We ran PBEsol on HSE06 geometries on the C_{O}-W_{Hf} associate in baddeleyite-type hafnium oxide (charge -1, spin 1/2, on the O site with 4 Hf at a mean 2.20 Å, about C1 symmetry, nucleus: O with 1 W at 2.14 Å and 3 Hf at 2.15 to 2.29 Å, 2.14 Å from the atom with the most spin) and found that its a_iso(¹⁷O) is -4.53 MHz, its ¹⁷O dipolar hyperfine coupling T (A∥ = a_iso + 2T) is -3.49 MHz, its ¹⁷O quadrupolar coupling constant C_Q is -1.53 MHz and its Voronoi atomic spin population ρ is 0.031 electrons.
When a Mn_{Zr} center in m-zirconia (charge -1, spin 2, about C1 symmetry, nucleus: O with 3 Zr at 2.09 to 2.19 Å and 1 Mn at 2.28 Å, 2.28 Å from the atom with the most spin) is calculated with DD-PBE0 on HSE06 geometries, the a_iso(¹⁷O) is -10.8 MHz, the ¹⁷O dipolar hyperfine coupling T (A∥ = a_iso + 2T) is -1.81 MHz, the ¹⁷O quadrupolar coupling constant C_Q is -0.94 MHz and the Voronoi atomic spin population ρ is 0.047 electrons.